When CsAgThTe₃ (Cmcm) is calculated with r2SCAN+rVV10, the normalized first moment of the occupied Th 5f projected density of states about the VBM is -0.98 eV, the number of electrons in occupied 5s states per Te atom is 1.7, the normalized first moment of the occupied Te 5s projected density of states about the VBM is -10.36 eV, the number of electrons in occupied 5p states per Te atom is 4.6 and the normalized first moment of the occupied Te 5p projected density of states about the VBM is -1.76 eV.
When Ag₃InTiS₄ (P4̄3m) is calculated with r2SCAN+rVV10, the normalized first moment of the occupied Ti 3d projected density of states about the VBM is -2.65 eV, the number of electrons in occupied 3p states per S atom is 4.8 and the normalized first moment of the occupied S 3p projected density of states about the VBM is -3.14 eV.
When Cu₆GeMoS₈ (P6₃mc) is calculated with DFT-r2SCAN, the normalized first moment of the occupied Mo 4d projected density of states about the VBM is -4.36 eV, the number of electrons in occupied 3p states per S atom is 4.7 and the normalized first moment of the occupied S 3p projected density of states about the VBM is -4.06 eV.
When CsIn₃Cl₈ (P3̄m1) is calculated with r2SCAN+rVV10, the normalized first moment of the occupied Cl 3p projected density of states about the VBM is -1.97 eV.
When KBeInCl₄ (P2₁/m) is calculated with r2SCAN+rVV10, the normalized first moment of the occupied Cl 3p projected density of states about the VBM is -2.47 eV.
We ran r2SCAN+rVV10 on Sc₂S₂ICl (Pmm2) and found that its normalized first moment of the occupied Cl 3p projected density of states about the VBM is -3.15 eV.
We ran r2SCAN+rVV10 on Rb₂AuTaSe₄ (Fddd) and found that its normalized first moment of the occupied Se 4p projected density of states about the VBM is -2.25 eV.
We ran r2SCAN+rVV10 on K₂TlRhBr₆ (R3̄) and found that its normalized first moment of the occupied Rh 4d projected density of states about the VBM is -1.86 eV, its number of electrons in occupied 4p states per Br atom is 5.4 and its normalized first moment of the occupied Br 4p projected density of states about the VBM is -2.05 eV.